| Compound | Space group | System | Theory | Remark | Result |
|---|---|---|---|---|---|
| La3Pt4Zn4 | Immm | r2SCAN structure, axes a < b < c | PBEsol + Boltzmann transport with a constant mean free path | not checked against measurements | transverse orbital magnetoresistance Δρ/ρ (averaged over three axes, with field times mean free path at 100 T nm) 3.0 %; transverse orbital magnetoresistance Δρ/ρ (averaged over three axes, with field times mean free path at 1000 T nm) 63 %; longitudinal orbital magnetoresistance Δρ/ρ (averaged over three axes, with field times mean free path at 100 T nm) 1.6 %; longitudinal orbital magnetoresistance Δρ/ρ (averaged over three axes, with field times mean free path at 1000 T nm) 22 % |
| Σ3 (111)[1-10] symmetric tilt grain boundary in rock-salt TiC | - | - | PBEsol + Landauer transport | the same calculation in r2SCAN missed its lab check on pure metals' clean boundaries | specific resistance 5.07 fΩ m²; mean electron reflection probability 62.6 %; Landauer conductance per area 0.1234 ×10¹⁵ S/m² |
| RhAl | Pm-3m | free-standing 1.46 nm diameter [100] nanowire, 38 atoms per repeat, as Al19Rh19 | PBEsol + non-self-consistent spin-orbit coupling on rescaled r2SCAN geometries | - | density of states at the Fermi level 0.288 states/(eV atom) |
| silicon carbodiimide nitride | Aea2 | As_i, with the pure elements as reservoirs | HSE06 | a lower state may be missing; not checked against measurements | formation energy with Fermi level in mid gap 3.91 eV; most stable charge with Fermi level in mid gap 0.00 e; formation energy with Fermi level at valence band top (charge +3) -0.51 eV; formation energy with Fermi level at valence band top (charge +2) 0.24 eV; formation energy with Fermi level at valence band top (charge +1) 1.56 eV; formation energy with Fermi level at valence band top (charge 0) 3.91 eV |
| wurtzite ZnO with Mg on 66.7% of the cation sites | - | (0001) film at -1% biaxial strain, one quasi-random Mg32Zn16O48 cell | LDA | the same calculation in HSE06 missed its lab check | computed band gap (counting any defect levels) 2.47 eV |
| cyclo-CH2CH2CH2CH2CHCH_ads at the Ir(111) surface | - | - | rev-vdW-DF2 | - | shortest bond from adsorbate C to surface Ir 2.12 Å; shortest bond from adsorbate H to surface Ir 1.84 Å; longest C-C bond length within the adsorbate 1.54 Å; C-H bond length within the adsorbate 1.21 Å |
| HfO2 | Pca21 | interstitial O, in its lowest form at each charge | HSE06 | not checked against measurements | lowest principal value of the elastic dipole (positive if it expands the crystal) (charge 0) 1.3 eV; middle principal value of the elastic dipole (positive if it expands the crystal) (charge 0) 10.0 eV; highest principal value of the elastic dipole (positive if it expands the crystal) (charge 0) 16.5 eV |
| a 6-atom Mo cluster on α-cristobalite SiO2(101) with 4.9 F per nm² | - | lowest form found, unreacted with the surface | rev-vdW-DF2 | the same calculation in r2SCAN+rVV10 missed its lab check; rests on an intact structure that is metastable against reacting with the surface | binding energy per atom against isolated adatoms (positive if bound) 3.69 eV; energy to detach one atom as an isolated adatom 4.90 eV; energy per atom relative to the bulk metal 2.87 eV; binding energy per atom against free atoms (positive if bound) 3.89 eV; energy to split into adsorbed clusters of 4 and 2 atoms 5.20 eV; energy to split into adsorbed clusters of 3 and 3 atoms 6.85 eV |
| SiH3Cl on Mo(321) | - | - | optB88-vdW//rev-vdW-DF2 | the same calculation in rev-vdW-DF2 missed its lab check; some starts fell apart, so it may be short-lived | adsorption energy (negative if bound) -2.14 eV; formation energy (against SiH4(g), HCl(g) and H2(g)) -2.92 eV |
| gaseous Mo(Me-amd)2⁺ | - | quartet, cation of: bis(N,N'-dimethylacetamidinato)molybdenum | ωB97X-D3(BJ) | - | shortest Mo-N distance (center to ligand) 1.997 Å; longest Mo-N distance (center to ligand) 2.151 Å; smallest N-Mo-N angle 64 degrees; largest N-Mo-N angle 171 degrees |
| Si(OH)3-GeH3 (SiGe cluster model) + F⁻ at TS1 of aqueous Si-Ge bond cleavage | - | 3 further explicit waters, etchant at 1 mol/L, associative path; at this point: Si-F forms | B3LYP-D4/C-PCM | - | Si-Ge distance (bond to the leaving group) 2.388 Å; magnitude of the imaginary frequency 111 cm-1; Si-F distance (forming bond) 2.139 Å; angle between the forming bond and the bond to the leaving group 80 degrees |
| otherwise H-terminated Si(001)-(2×1) with a top layer of Ge | - | reaction C(CH3)3* → H* + CH2C(CH3)2(g) (β-hydride elimination; the group's β H atom goes to the Ge atom that bore the alkyl) at the two atoms of one dimer (Ge-C(CH3)3 and Ge-H), 2.36 nm² cell | r2SCAN+rVV10 | not checked against measurements | reaction energy (to the separated products) 1.29 eV |
| SrTiO3–SrHfO3 perovskite superlattice with (110) orientation | - | 1 and 1 cation planes in turn, stress-free, space group P21 | r2SCAN+rVV10 | not checked against measurements | effective coordination number of Hf 6; largest displacement of Hf from its ideal site 0.03 Å; mean bond length of Ti 1.936 Å; shortest bond of Ti 1.822 Å; effective coordination number of Ti 5.3; largest displacement of Ti from its ideal site 0.18 Å |
| gas-phase ligand-exchange reaction PtCl2(CO)2 + SiH2I2 → PtClI(CO)2 + SiH2ClI | - | - | r2SCAN-D4//ωB97X-D3(BJ) | not checked against measurements | activation enthalpy at 298 K (from separated reactants, singlet path) 71.0 kJ/mol |
| COOH adsorbed on the Al-terminated θ-CuAl2(001) surface | - | - | r2SCAN+rVV10//rev-vdW-DF2 | the same calculation in rev-vdW-DF2 missed its lab check | formation energy (against H2O(g), CH4(g) and H2(g)) 1.34 eV |
| amorphous InGaZnO4 of low density (5.24 g/cm³) | - | Zn atom (bonded to 4 O; to 5 O without the defect; 3.84 Å from the defect) at an O vacancy (charge +2; the missing O was bonded to 2 In and 1 Zn; nearest metals In at 2.0 Å, In at 2.1 Å, Zn at 2.3 Å, Ga at 3.1 Å and Zn at 3.2 Å) | HSE06 on r2SCAN geometries | such values missed their lab check; a learned potential made the glass; includes a lasting rearrangement of the glass | quadrupole coupling C_Q of ⁶⁷Zn -29.6 MHz |